Calculated properties

| crystal | system | functional | remark | result |
|---|---|---|---|---|
| free-standing (101) slab of polar orthorhombic (Pca21) Hf0.5Zr0.5O2 with 8 cation layers | polar c axis, alternating Hf/Zr planes, 1 × (F⁻ added to the positive face, O → F on the negative face) per 37 Å² surface cell | r2SCAN+rVV10 | not checked against measurements | interplanar spacing of cation planes 1 and 2, indexed from the surface the polarization points toward 1.666 Å; interplanar spacing of cation planes 2 and 3, indexed from the surface the polarization points toward 1.831 Å; interplanar spacing of cation planes 3 and 4, indexed from the surface the polarization points toward 1.823 Å; interplanar spacing of cation planes 4 and 5, indexed from the surface the polarization points toward 1.826 Å; interplanar spacing of cation planes 5 and 6, indexed from the surface the polarization points toward 1.784 Å; interplanar spacing of cation planes 6 and 7, indexed from the surface the polarization points toward 1.913 Å |
| vacuum-separated HfO2 (-101) slab containing 8 cation layers and constructed from the monoclinic structure (space group P21/c) | NH3 coverage of 1 per 35 Å² on each side | r2SCAN+rVV10 | not checked against measurements; sensitive to the arrangement of H | cation interlayer distance d_1,2, counted from the higher-vacuum-level face 1.851 Å; cation interlayer distance d_2,3, counted from the higher-vacuum-level face 2.045 Å; cation interlayer distance d_3,4, counted from the higher-vacuum-level face 1.969 Å; cation interlayer distance d_4,5, counted from the higher-vacuum-level face 1.960 Å; cation interlayer distance d_5,6, counted from the higher-vacuum-level face 1.993 Å; cation interlayer distance d_6,7, counted from the higher-vacuum-level face 1.957 Å |
| a free-standing (0001) film of 4 cation layers cut from wurtzite (P63mc) GaN | 2×2 cell, with 3 × (F⁻ added on the positive face and H⁺ added on the negative face) per 35 Å² cell | r2SCAN+rVV10 | not checked against measurements | interplanar spacing of cation planes 1 and 2, indexed from the surface the polarization points toward 2.593 Å; interplanar spacing of cation planes 2 and 3, indexed from the surface the polarization points toward 2.594 Å; interplanar spacing of cation planes 3 and 4, indexed from the surface the polarization points toward 2.598 Å |
| substrate-free (100) film of beta-Ga2O3 (C2/m) made up of 6 cationic layers | Miller indices referred to a 12.2 × 3.0 × 5.8 Å cell, clean surface | r2SCAN+rVV10 | not checked against measurements | vertical distance from cation layer 1 to cation layer 2, counted from the surface and averaged over the upper and lower faces 2.968 Å; vertical distance from cation layer 2 to cation layer 3, counted from the surface and averaged over the upper and lower faces 2.942 Å; vertical distance from cation layer 3 to cation layer 4, counted from the surface and averaged over the upper and lower faces 2.969 Å |
| free-standing (101) slab of polar orthorhombic (Pca21) ZrO2 with 8 cation layers | polar c axis, 1 O replaced by N on the positive surface and 1 by F on the negative surface per 37 Å² cell | r2SCAN+rVV10 | not checked against measurements | interplanar spacing of cation planes 1 and 2, indexed from the surface the polarization points toward 1.333 Å; interplanar spacing of cation planes 2 and 3, indexed from the surface the polarization points toward 1.999 Å; interplanar spacing of cation planes 3 and 4, indexed from the surface the polarization points toward 1.787 Å; interplanar spacing of cation planes 4 and 5, indexed from the surface the polarization points toward 1.859 Å; interplanar spacing of cation planes 5 and 6, indexed from the surface the polarization points toward 1.796 Å; interplanar spacing of cation planes 6 and 7, indexed from the surface the polarization points toward 1.938 Å |
| free-standing (01-11) film of 6 cation layers cut from hexagonal (P-3m1) La2O3 | indexed on a 3.9 × 3.9 × 6.1 Å cell, 2×1 cell, with 3 × (O replaced by NH) on each face per 55 Å² cell | r2SCAN+rVV10 | not checked against measurements | vertical distance from cation layer 1 to cation layer 2, counted from the surface and averaged over the upper and lower faces 2.931 Å; vertical distance from cation layer 2 to cation layer 3, counted from the surface and averaged over the upper and lower faces 2.973 Å; vertical distance from cation layer 3 to cation layer 4, counted from the surface and averaged over the upper and lower faces 2.962 Å |
| a free-standing (0001) film of 9 cation layers cut from layered hexagonal (P63/mmc) AlN | indexed on a 3.3 × 3.3 × 4.1 Å cell, bare | r2SCAN+rVV10 | not checked against measurements | vertical distance from cation layer 1 to cation layer 2, counted from the surface and averaged over the upper and lower faces 2.002 Å; vertical distance from cation layer 2 to cation layer 3, counted from the surface and averaged over the upper and lower faces 2.073 Å; vertical distance from cation layer 3 to cation layer 4, counted from the surface and averaged over the upper and lower faces 2.060 Å; vertical distance from cation layer 4 to cation layer 5, counted from the surface and averaged over the upper and lower faces 2.061 Å |
| free-standing α-Al2O3(01-12) slab (corundum, R-3c) with 6 cation layers | Miller indices referred to a 4.8 × 4.8 × 13.0 Å cell, clean surface | r2SCAN+rVV10 | not checked against measurements | vertical distance from cation layer 1 to cation layer 2, counted from the surface and averaged over the upper and lower faces 1.279 Å; vertical distance from cation layer 2 to cation layer 3, counted from the surface and averaged over the upper and lower faces 2.118 Å; vertical distance from cation layer 3 to cation layer 4, counted from the surface and averaged over the upper and lower faces 1.385 Å |